Relaxed structures from a DFT study of interstitial O near the interface of amorphous HfO2 on monolayer MoS2

They can include metastable forms and reference structures, such as a clean host or a free molecule. Learned potentials proposed many of the starting structures, and made any amorphous part.

A periodic cell (H8Hf46Mo16O97S32, charge -1, net moment 1 μB), relaxed in r2SCAN+rVV10:
199
Lattice="12.6898 0 0 0 10.9897 0 0 0 19.6023" pbc="T T T"
S 4.291 1.599 1.544
S 7.446 1.609 1.526
S 2.693 4.32 1.549
S 5.879 4.319 1.542
S 1.122 7.07 1.503
S 4.288 7.096 1.521
S 7.475 7.085 1.514
S 10.641 7.054 1.509
S 12.238 9.848 1.498
S 2.722 9.853 1.511
S 1.113 1.589 1.552
S 10.613 1.589 1.623
S 9.069 4.305 1.583
S 12.212 4.303 1.561
S 5.88 9.873 1.553
S 9.055 9.901 1.552
Mo 1.135 8.908 3.05
Mo 10.673 8.895 3.045
Mo 12.246 0.646 3.113
Mo 2.7 0.679 3.1
Mo 5.888 0.709 3.125
Mo 1.117 3.412 3.124
Mo 4.288 3.424 3.099
Mo 7.452 3.408 3.123
Mo 2.713 6.168 3.075
Mo 5.879 6.179 3.07
Mo 9.05 6.17 3.089
Mo 12.232 6.16 3.082
Mo 4.293 8.927 3.08
Mo 7.458 8.917 3.067
Mo 8.962 0.727 3.158
Mo 10.645 3.422 3.163
S 5.863 4.373 4.648
S 1.142 7.086 4.623
S 4.3 7.094 4.626
S 7.458 7.1 4.627
S 10.639 7.087 4.623
S 2.704 9.822 4.636
S 9.058 9.785 4.59
S 12.248 9.778 4.602
S 1.119 1.57 4.666
S 4.275 1.599 4.668
S 10.633 1.555 4.713
S 7.382 1.658 4.739
S 2.722 4.35 4.659
S 9.04 4.361 4.691
S 12.242 4.362 4.685
S 5.884 9.822 4.658
O 7.208 1.846 6.256
H 9.015 10.098 6.675
H 11.344 7.363 6.955
O 2.529 1.935 7.222
H 9.214 3.297 7.189
O 12.153 2.527 7.335
O 12.034 10.622 7.301
H 6.345 5.349 7.392
O 12.211 7.441 7.375
O 9.301 10.687 7.383
O 6.749 6.226 7.517
Hf 10.823 1.14 7.566
O 1.647 4.688 7.612
O 3.692 6.558 7.598
O 5.352 3.811 7.755
O 4.358 9.697 7.811
O 9.196 2.751 7.993
O 1.966 9.679 7.992
Hf 3.144 0.419 8.316
O 5.189 0.989 8.265
Hf 1.114 2.777 8.35
Hf 3.644 4.675 8.254
O 11.097 4.926 8.356
Hf 0.023 9.211 8.428
Hf 6.644 2.47 8.465
O 7.627 8.893 8.451
Hf 0.169 5.75 8.569
Hf 3.316 8.131 8.649
Hf 6.032 10.119 8.828
O 1.363 7.424 9.085
O 7.56 0.573 9.21
Hf 7.262 6.961 9.222
O 1.09 1.039 9.312
O 9.167 6.348 9.418
O 10.769 8.759 9.416
Hf 9.166 9.981 9.396
O 10.555 0.623 9.462
O 7.548 4.295 9.473
O 3.053 3.13 9.564
Hf 9.667 4.31 9.594
O 5.356 7.998 9.568
O 0.698 4.193 9.937
O 3.714 5.52 10.128
O 3.211 0.096 10.322
O 6.042 2.452 10.422
O 12.237 6.47 10.444
O 0.503 9.619 10.381
O 11.208 3.114 10.573
O 3.126 8.215 10.79
O 8.492 8.465 10.837
O 5.836 10.493 10.759
Hf 10.262 7.269 10.937
O 8.64 2.596 11.009
O 6.56 6.125 11.037
Hf 1.217 0.441 11.201
Hf 0.936 7.84 11.191
Hf 10.372 1.499 11.316
Hf 4.687 6.869 11.307
O 8.933 10.864 11.302
Hf 7.154 1 11.36
Hf 2.943 3.951 11.403
O 10.31 5.258 11.391
Hf 6.89 4.061 11.468
Hf 12.248 4.607 11.633
Hf 4.087 10.095 11.841
O 1.551 5.422 11.966
O 1.831 2.243 12.081
O 11.693 8.185 12.13
O 12.105 0.692 12.214
O 4.917 4.223 12.215
O 5.319 8.52 12.467
O 2.132 10.179 12.501
Hf 8.312 9.243 12.742
O 6.898 2.367 12.989
O 8.216 4.623 13.002
O 9.333 7.331 12.979
O 4.568 0.534 13.05
O 1.566 7.833 13.052
O 7.177 10.819 13.143
O 3.818 6.495 13.156
O 9.866 1.63 13.3
O 12.366 3.528 13.368
O 10.005 9.771 13.519
O 2.829 3.977 13.653
O 12.255 6.104 13.67
Hf 1.842 6.02 13.999
Hf 11.235 0.295 14.142
Hf 1.38 2.541 14.13
Hf 11.111 7.886 14.058
Hf 8.586 2.967 14.242
O 6.081 5.912 14.183
Hf 5.1 7.711 14.329
Hf 5.952 0.831 14.411
Hf 4.693 4.428 14.404
Hf 8.118 6.225 14.371
O 7.26 8.265 14.386
Hf 1.661 9.399 14.392
O 12.31 9.527 14.554
O 1.767 0.486 14.664
O 3.618 9.041 14.835
O 4.852 2.465 15.094
O 10.059 6.129 15.132
Hf 11.622 4.729 15.177
O 12.504 1.705 15.339
O 0.995 4.507 15.321
O 10.238 3.222 15.443
O 1.423 7.478 15.394
O 7.585 1.737 15.502
O 7.88 4.478 15.492
O 3.485 5.75 15.477
O 5.778 10.241 15.641
O 10.239 0.483 15.813
O 9.984 8.667 15.888
O 2.33 2.544 16.092
O 12.049 6.487 16.436
O 5.314 7.745 16.355
O 7.92 6.885 16.473
O 5.355 4.455 16.58
Hf 7.153 8.845 16.574
O 1.706 9.626 16.648
Hf 1.347 0.669 16.709
Hf 3.968 9.462 16.841
Hf 11.285 2.037 17.027
Hf 4.304 2.419 17.065
Hf 10.234 7.069 17.116
O 11.895 4.028 17.154
O 8.141 10.476 17.16
O 3.414 0.48 17.273
Hf 1.294 3.934 17.286
Hf 7.262 5.023 17.311
Hf 0.89 7.677 17.261
O 12.139 0.076 17.402
Hf 3.87 5.936 17.443
Hf 10.325 10.139 17.367
Hf 7.812 1.506 17.473
O 3.132 7.864 17.79
O 5.867 1.522 17.875
O 1.695 5.869 17.858
O 11.681 8.424 17.932
O 0.615 2.164 18
O 3.32 3.942 18.04
O 7.892 3.388 18.115
O 5.728 9.37 18.129
O 9.808 1.225 18.183
O 9.227 5.612 18.221
O 9.043 8.472 18.279
O 5.728 6.042 18.508
H 5.927 10.214 18.561
H 9.594 4.834 18.656
H 5.898 6.824 19.049
H 8.921 8.312 19.221

A periodic cell (H8Hf46Mo16O97S32, charge -2), relaxed in r2SCAN+rVV10:
199
Lattice="12.6898 0 0 0 10.9897 0 0 0 19.6023" pbc="T T T"
S 7.883 1.358 1.449
S 1.59 1.365 1.506
S 4.723 1.376 1.53
S 11.112 1.368 1.466
S 0.01 4.103 1.485
S 6.297 4.115 1.509
S 9.503 4.092 1.468
S 11.094 6.838 1.452
S 1.593 6.856 1.511
S 7.884 6.855 1.49
S 0.019 9.602 1.462
S 3.177 9.617 1.526
S 6.315 9.604 1.533
S 9.511 9.608 1.463
S 3.162 4.117 1.559
S 4.713 6.883 1.575
Mo 9.503 0.445 2.99
Mo 12.676 0.437 3.034
Mo 7.912 3.189 3.022
Mo 11.092 3.196 3.032
Mo 9.493 5.932 3.011
Mo 12.677 5.938 3.036
Mo 7.925 8.691 3.047
Mo 11.102 8.684 2.999
Mo 3.15 0.452 3.09
Mo 6.329 0.45 3.06
Mo 1.565 3.189 3.082
Mo 4.746 3.198 3.101
Mo 3.15 5.945 3.11
Mo 6.324 5.943 3.074
Mo 1.577 8.688 3.056
Mo 4.744 8.701 3.11
S 7.949 1.35 4.548
S 1.528 1.345 4.616
S 11.059 1.354 4.578
S 6.362 4.107 4.625
S 9.497 4.107 4.585
S 12.652 4.121 4.607
S 1.544 6.863 4.633
S 7.937 6.858 4.602
S 11.064 6.854 4.552
S 3.138 9.607 4.65
S 6.362 9.615 4.642
S 9.53 9.607 4.566
S 12.667 9.59 4.578
S 4.753 1.359 4.651
S 3.151 4.105 4.665
S 4.756 6.857 4.661
H 11.308 7.359 6.927
O 7.373 2.321 6.987
H 8.316 0.545 7.244
O 2.452 1.935 7.204
O 12.215 2.531 7.202
O 9.126 0.011 7.35
H 8.295 2.573 7.282
H 6.222 5.45 7.337
O 11.805 10.558 7.251
O 12.168 7.464 7.353
O 6.587 6.331 7.524
O 3.513 6.738 7.504
O 5.082 3.999 7.618
O 1.521 4.761 7.558
Hf 10.796 1.274 7.69
O 4.212 9.726 7.844
O 1.803 9.693 7.997
O 9.546 2.774 8.178
Hf 3.463 4.887 8.207
Hf 2.959 0.406 8.328
O 4.964 1.004 8.32
Hf 1.078 2.837 8.304
O 11.049 5.028 8.404
O 7.484 8.99 8.438
Hf 12.523 9.249 8.426
Hf 6.179 2.626 8.514
Hf 0.084 5.818 8.6
Hf 3.177 8.19 8.718
Hf 5.876 10.164 8.896
Hf 7.138 7.075 9.214
O 1.246 7.479 9.154
O 7.39 0.586 9.291
O 0.965 1.112 9.3
O 8.994 6.346 9.391
O 10.595 8.745 9.362
Hf 9.05 10.077 9.366
O 3.001 3.248 9.506
O 7.382 4.238 9.464
Hf 9.542 4.258 9.501
O 10.601 0.541 9.562
O 5.214 8.063 9.615
O 0.688 4.244 9.99
O 3.501 5.7 10.076
O 3.04 0.11 10.343
O 0.339 9.679 10.389
O 12.104 6.517 10.466
O 5.833 2.501 10.576
O 11.129 3.139 10.59
O 8.348 8.513 10.807
O 5.658 10.557 10.819
Hf 10.098 7.27 10.891
O 2.996 8.264 10.887
O 6.457 6.179 11.006
O 8.511 2.636 11.087
Hf 1.055 0.484 11.198
Hf 0.786 7.904 11.22
Hf 10.247 1.539 11.329
Hf 2.701 4.042 11.322
O 8.823 10.896 11.301
Hf 7.022 1.055 11.367
O 10.175 5.284 11.391
Hf 4.569 6.849 11.369
Hf 6.767 4.12 11.459
Hf 12.092 4.662 11.63
Hf 3.922 10.099 11.859
O 1.395 5.542 11.983
O 1.678 2.313 12.056
O 4.739 4.469 12.144
O 11.516 8.232 12.117
O 11.98 0.755 12.271
O 5.22 8.549 12.468
O 1.954 10.24 12.523
Hf 8.174 9.294 12.717
O 6.724 2.439 13.043
O 8.074 4.682 13.012
O 9.169 7.379 12.964
O 4.384 0.506 13.132
O 1.382 7.903 13.096
O 7.053 10.884 13.148
O 3.665 6.601 13.242
O 9.734 1.667 13.324
O 12.224 3.597 13.381
O 9.856 9.822 13.532
O 2.68 4.037 13.615
O 12.11 6.169 13.699
Hf 1.691 6.082 14.016
Hf 10.954 7.941 14.031
Hf 1.234 2.6 14.12
Hf 11.091 0.339 14.164
Hf 8.441 3.013 14.232
O 5.934 5.992 14.192
Hf 4.992 7.817 14.349
Hf 5.808 0.884 14.409
Hf 4.535 4.506 14.369
Hf 7.976 6.277 14.369
O 7.143 8.331 14.407
Hf 1.512 9.46 14.416
O 12.157 9.563 14.582
O 1.615 0.543 14.68
O 3.472 9.099 14.857
O 4.705 2.539 15.07
O 9.92 6.197 15.133
Hf 11.477 4.784 15.188
O 0.849 4.555 15.325
O 12.362 1.766 15.352
O 1.3 7.529 15.432
O 7.455 1.788 15.516
O 10.096 3.28 15.457
O 7.746 4.524 15.489
O 3.31 5.734 15.511
O 5.657 10.271 15.64
O 10.097 0.54 15.841
O 9.806 8.737 15.906
O 2.192 2.604 16.09
O 5.179 7.794 16.384
O 11.907 6.535 16.469
O 7.772 6.92 16.471
O 5.225 4.5 16.583
Hf 7.037 8.897 16.589
Hf 1.212 0.731 16.721
O 1.564 9.684 16.679
Hf 3.831 9.516 16.858
Hf 11.148 2.093 17.038
Hf 4.172 2.494 17.041
Hf 10.081 7.127 17.107
O 11.759 4.08 17.17
O 8.002 10.539 17.203
O 3.285 0.541 17.269
Hf 1.156 3.99 17.289
Hf 7.132 5.062 17.303
Hf 0.743 7.729 17.278
O 12 0.133 17.418
Hf 3.736 5.982 17.444
Hf 10.181 10.194 17.389
Hf 7.684 1.567 17.477
O 3 7.913 17.814
O 5.733 1.592 17.866
O 1.552 5.923 17.876
O 11.508 8.489 17.944
O 0.49 2.22 18.017
O 3.182 3.996 18.045
O 7.773 3.441 18.136
O 5.582 9.46 18.142
O 9.68 1.289 18.21
O 9.104 5.658 18.216
O 8.833 8.495 18.261
O 5.613 6.072 18.503
H 5.783 10.331 18.515
H 9.483 4.872 18.627
H 5.773 6.873 19.016
H 8.68 8.285 19.188

A periodic cell (H8Hf46Mo16O97S32, charge -1, net moment 1 μB), relaxed in r2SCAN+rVV10:
199
Lattice="12.6898 0 0 0 10.9897 0 0 0 19.6023" pbc="T T T"
S 1.584 1.37 1.533
S 7.881 1.361 1.475
S 11.105 1.371 1.495
S 0.006 4.106 1.511
S 6.293 4.119 1.53
S 9.499 4.097 1.491
S 11.091 6.844 1.479
S 1.588 6.858 1.536
S 7.882 6.859 1.515
S 0.012 9.606 1.49
S 9.505 9.612 1.493
S 4.72 1.378 1.555
S 3.157 4.12 1.582
S 4.711 6.882 1.595
S 3.172 9.619 1.554
S 6.311 9.606 1.56
Mo 9.498 0.45 3.021
Mo 7.906 3.195 3.044
Mo 9.49 5.935 3.034
Mo 11.096 8.688 3.027
Mo 12.671 0.442 3.062
Mo 3.145 0.457 3.116
Mo 6.324 0.456 3.087
Mo 1.562 3.193 3.108
Mo 4.742 3.202 3.123
Mo 11.086 3.202 3.057
Mo 3.146 5.948 3.133
Mo 6.319 5.946 3.095
Mo 12.672 5.941 3.06
Mo 1.571 8.69 3.081
Mo 4.74 8.699 3.133
Mo 7.919 8.693 3.073
S 1.53 1.353 4.637
S 7.938 1.364 4.564
S 11.058 1.361 4.598
S 6.359 4.11 4.643
S 9.493 4.113 4.606
S 12.647 4.125 4.629
S 7.933 6.858 4.623
S 11.061 6.855 4.573
S 9.525 9.61 4.591
S 12.662 9.593 4.6
S 4.748 1.365 4.67
S 3.149 4.109 4.685
S 1.54 6.863 4.654
S 4.754 6.856 4.68
S 3.136 9.606 4.669
S 6.356 9.614 4.663
O 7.39 2.307 6.949
H 11.242 7.352 7.013
H 8.326 0.554 7.248
O 2.448 1.931 7.181
O 12.219 2.529 7.188
H 8.314 2.573 7.236
O 11.807 10.554 7.235
O 9.137 0.018 7.34
H 6.234 5.438 7.352
O 12.14 7.461 7.351
O 1.527 4.759 7.546
O 6.598 6.326 7.511
O 3.52 6.729 7.49
O 5.097 3.981 7.619
Hf 10.809 1.267 7.704
O 4.213 9.726 7.831
O 1.804 9.691 7.977
O 9.541 2.777 8.146
Hf 3.473 4.877 8.201
Hf 2.959 0.402 8.319
O 4.964 1.006 8.303
Hf 1.079 2.839 8.304
O 11.044 5.026 8.382
O 7.486 8.996 8.426
Hf 12.527 9.245 8.421
Hf 6.203 2.608 8.512
Hf 0.086 5.813 8.593
Hf 3.18 8.185 8.704
Hf 5.876 10.166 8.886
O 1.244 7.48 9.133
Hf 7.141 7.08 9.207
O 7.388 0.599 9.273
O 0.959 1.105 9.284
O 7.389 4.227 9.45
O 8.995 6.344 9.382
O 10.595 8.745 9.351
Hf 9.05 10.072 9.365
O 2.992 3.237 9.49
Hf 9.544 4.26 9.492
O 10.604 0.535 9.564
O 5.216 8.063 9.6
O 0.677 4.24 9.971
O 3.506 5.689 10.065
O 3.04 0.106 10.329
O 0.342 9.675 10.378
O 12.106 6.513 10.454
O 5.831 2.502 10.564
O 11.124 3.133 10.573
O 8.349 8.511 10.797
O 5.662 10.556 10.808
Hf 10.1 7.267 10.888
O 2.996 8.258 10.871
O 6.456 6.175 10.99
O 8.509 2.633 11.079
Hf 1.054 0.482 11.191
Hf 0.789 7.899 11.211
Hf 10.245 1.539 11.331
Hf 2.712 4.035 11.321
O 8.817 10.897 11.292
Hf 7.02 1.057 11.367
O 10.176 5.279 11.377
Hf 4.569 6.848 11.36
Hf 6.769 4.119 11.454
Hf 12.094 4.655 11.623
Hf 3.925 10.099 11.851
O 1.678 2.311 12.044
O 1.4 5.53 11.97
O 4.741 4.465 12.137
O 11.518 8.23 12.107
O 11.981 0.752 12.266
O 5.219 8.546 12.458
O 1.957 10.239 12.512
Hf 8.175 9.293 12.713
O 6.724 2.44 13.035
O 8.073 4.682 13.009
O 9.17 7.377 12.955
O 4.39 0.51 13.117
O 1.384 7.899 13.084
O 7.054 10.883 13.144
O 3.667 6.597 13.233
O 9.733 1.665 13.322
O 12.224 3.59 13.37
O 9.857 9.82 13.526
O 2.684 4.03 13.605
O 12.11 6.164 13.684
Hf 1.693 6.078 14.006
Hf 10.958 7.939 14.023
Hf 1.236 2.596 14.114
Hf 11.092 0.337 14.163
Hf 8.442 3.015 14.232
O 5.935 5.988 14.189
Hf 4.992 7.813 14.341
Hf 5.807 0.885 14.404
Hf 4.537 4.501 14.365
Hf 7.977 6.277 14.365
O 7.143 8.331 14.399
Hf 1.516 9.458 14.407
O 12.16 9.56 14.577
O 1.618 0.541 14.674
O 3.477 9.102 14.848
O 4.71 2.539 15.072
O 9.92 6.198 15.126
Hf 11.479 4.784 15.178
O 12.365 1.765 15.349
O 0.85 4.552 15.314
O 1.311 7.526 15.421
O 7.454 1.789 15.511
O 10.097 3.281 15.454
O 7.748 4.527 15.491
O 3.311 5.726 15.506
O 5.66 10.278 15.643
O 10.098 0.543 15.841
O 9.804 8.741 15.907
O 2.196 2.603 16.085
O 5.183 7.796 16.376
O 11.909 6.542 16.45
O 7.774 6.926 16.472
O 5.226 4.501 16.593
Hf 7.041 8.903 16.578
Hf 1.216 0.729 16.716
O 1.569 9.682 16.67
Hf 3.833 9.514 16.851
Hf 11.151 2.095 17.035
Hf 4.175 2.491 17.043
Hf 10.084 7.127 17.1
O 11.762 4.084 17.164
O 8.004 10.541 17.213
O 3.288 0.539 17.271
Hf 1.159 3.99 17.28
Hf 7.129 5.069 17.302
Hf 0.747 7.728 17.265
O 12.004 0.134 17.419
Hf 3.736 5.979 17.439
Hf 10.184 10.194 17.386
Hf 7.688 1.572 17.47
O 3.005 7.912 17.813
O 5.738 1.593 17.874
O 1.552 5.923 17.874
O 11.516 8.484 17.945
O 0.494 2.222 18.016
O 7.769 3.448 18.143
O 3.183 3.993 18.051
O 5.589 9.453 18.145
O 9.683 1.296 18.214
O 9.109 5.664 18.225
O 8.848 8.497 18.27
O 5.611 6.099 18.513
H 5.793 10.331 18.501
H 9.49 4.857 18.591
H 5.77 6.959 18.922
H 8.697 8.266 19.192

A periodic cell (H8Hf46Mo16O97S32), relaxed in HSE06+D3(BJ):
199
Lattice="12.6898 0 0 0 10.9897 0 0 0 19.6023" pbc="T T T"
S 1.138 6.958 1.54
S 2.727 9.726 1.546
S 12.242 9.73 1.542
S 1.126 1.468 1.575
S 4.285 1.478 1.553
S 7.483 1.474 1.602
S 10.664 1.484 1.612
S 2.709 4.202 1.575
S 5.884 4.215 1.555
S 9.093 4.212 1.583
S 12.24 4.201 1.579
S 4.296 6.97 1.557
S 7.486 6.966 1.555
S 10.659 6.955 1.551
S 5.889 9.711 1.565
S 9.065 9.738 1.574
Mo 5.854 0.543 3.098
Mo 9.081 0.544 3.135
Mo 12.248 0.546 3.12
Mo 2.714 0.56 3.105
Mo 1.134 3.293 3.124
Mo 4.308 3.299 3.101
Mo 7.476 3.34 3.104
Mo 10.662 3.313 3.144
Mo 2.723 6.047 3.088
Mo 12.25 6.05 3.092
Mo 5.888 6.052 3.083
Mo 9.07 6.051 3.097
Mo 1.141 8.792 3.07
Mo 4.307 8.797 3.091
Mo 7.476 8.798 3.09
Mo 10.659 8.793 3.076
S 4.294 1.47 4.646
S 7.433 1.487 4.566
S 2.736 4.223 4.642
S 5.883 4.24 4.634
S 1.151 6.968 4.621
S 4.308 6.967 4.622
S 7.474 6.973 4.623
S 10.655 6.969 4.617
S 2.715 9.702 4.626
S 5.887 9.702 4.642
S 9.069 9.671 4.624
S 12.255 9.676 4.605
S 1.135 1.454 4.652
S 10.658 1.463 4.674
S 9.06 4.241 4.66
S 12.256 4.244 4.658
O 7.39 1.506 6.061
H 8.454 0.111 6.972
H 11.296 7.415 6.985
O 2.528 1.993 7.2
H 9.206 3.357 7.172
O 12.152 2.589 7.306
O 12.183 7.494 7.346
O 11.985 10.653 7.274
O 9.293 10.786 7.319
H 6.35 5.406 7.457
Hf 10.841 1.195 7.591
O 1.656 4.755 7.609
O 6.762 6.277 7.558
O 3.684 6.615 7.631
O 5.358 3.867 7.774
O 4.339 9.774 7.805
O 9.164 2.801 7.962
O 1.942 9.747 7.957
Hf 3.12 0.485 8.308
O 5.173 1.063 8.282
Hf 1.115 2.846 8.327
Hf 3.646 4.733 8.283
O 11.059 5.007 8.33
Hf 0.005 9.257 8.405
O 7.598 8.989 8.46
Hf 6.612 2.548 8.589
Hf 0.147 5.803 8.558
Hf 3.287 8.212 8.63
Hf 5.999 10.196 8.846
O 1.332 7.498 9.055
O 7.545 0.642 9.191
Hf 7.256 7.065 9.243
O 1.1 1.106 9.294
O 9.135 6.392 9.433
O 10.749 8.804 9.385
Hf 9.164 10.04 9.37
O 10.579 0.652 9.474
O 7.547 4.304 9.519
O 3.017 3.198 9.571
Hf 9.667 4.369 9.585
O 5.342 8.083 9.567
O 0.61 4.24 9.876
O 3.751 5.529 10.168
O 3.205 0.138 10.314
O 12.252 6.523 10.441
O 0.485 9.686 10.353
O 6.014 2.502 10.484
O 11.165 3.161 10.575
O 3.105 8.261 10.751
O 8.498 8.514 10.827
O 5.838 10.556 10.775
Hf 10.265 7.316 10.922
O 8.616 2.611 11.035
O 6.538 6.18 11.031
Hf 1.217 0.496 11.184
Hf 0.924 7.921 11.172
Hf 10.365 1.538 11.323
Hf 4.672 6.954 11.284
O 8.923 10.902 11.282
Hf 7.162 1.044 11.402
Hf 3.008 3.966 11.449
O 10.321 5.314 11.37
Hf 6.905 4.12 11.516
Hf 12.255 4.646 11.619
Hf 4.087 10.171 11.852
O 1.567 5.385 11.96
O 1.855 2.275 12.086
O 11.691 8.234 12.111
O 12.109 0.746 12.206
O 4.952 4.215 12.271
O 5.278 8.575 12.476
O 2.123 10.215 12.479
Hf 8.326 9.282 12.739
O 4.59 0.603 13.045
O 6.918 2.403 13.021
O 8.236 4.663 13.021
O 9.336 7.379 12.974
O 1.578 7.855 13.021
O 3.829 6.513 13.127
O 7.191 10.855 13.153
O 9.872 1.665 13.302
O 12.378 3.566 13.357
O 10.015 9.812 13.511
O 2.854 3.999 13.672
O 12.265 6.14 13.655
Hf 1.851 6.047 13.976
Hf 11.119 7.928 14.038
Hf 11.249 0.333 14.132
Hf 1.387 2.575 14.127
O 6.093 5.945 14.189
Hf 8.608 3.008 14.261
Hf 5.088 7.726 14.32
Hf 5.968 0.881 14.418
Hf 4.711 4.458 14.427
Hf 8.128 6.273 14.387
O 7.253 8.301 14.375
Hf 1.668 9.426 14.373
O 12.322 9.567 14.521
O 1.766 0.512 14.658
O 3.624 9.077 14.822
O 4.87 2.495 15.126
O 10.077 6.177 15.125
Hf 11.642 4.769 15.166
O 12.516 1.738 15.334
O 1.01 4.534 15.309
O 10.259 3.264 15.438
O 1.419 7.511 15.364
O 7.601 1.776 15.514
O 7.897 4.528 15.504
O 3.507 5.811 15.461
O 5.781 10.292 15.641
O 10.261 0.518 15.808
O 10.04 8.698 15.879
O 2.337 2.566 16.091
O 5.309 7.795 16.348
O 12.069 6.493 16.444
O 7.923 6.944 16.48
O 5.363 4.504 16.588
Hf 7.127 8.9 16.554
O 1.72 9.652 16.628
Hf 1.357 0.697 16.7
Hf 3.958 9.486 16.83
Hf 11.303 2.064 17.02
Hf 4.309 2.429 17.083
O 11.914 4.046 17.143
Hf 10.266 7.105 17.11
Hf 0.91 7.696 17.238
O 8.155 10.496 17.166
O 3.414 0.509 17.284
Hf 1.302 3.956 17.275
Hf 7.275 5.064 17.317
Hf 10.349 10.167 17.348
O 12.151 0.111 17.403
Hf 3.876 5.959 17.435
Hf 7.827 1.536 17.478
O 1.718 5.889 17.846
O 3.133 7.89 17.788
O 5.882 1.544 17.9
O 11.728 8.442 17.921
O 0.63 2.189 17.997
O 3.329 3.965 18.033
O 7.884 3.42 18.12
O 5.716 9.445 18.119
O 9.817 1.263 18.177
O 9.246 5.643 18.214
O 9.128 8.511 18.298
O 5.731 6.074 18.52
H 5.898 10.325 18.471
H 9.618 4.849 18.601
H 5.901 6.862 19.04
H 9.059 8.359 19.24
